Computed values

Al2Ga2P3Sb in R3m, no. 160 (+6.75% [0001]/[1-100] shear strain) was studied in MACE-MPA-0 (machine-learned potential) (remark: without LO-TO splitting), where its ω_max(Γ) equals 431 cm^-1.
hexagonal yttrium disilicide (+3.6% axial strain along [1-100] at fixed cross-section) was studied in SevenNet-0 (machine-learned potential), where its strain energy per atom equals 6.839 meV per atom and its tension-positive uniaxial stress equals 3.063 GPa.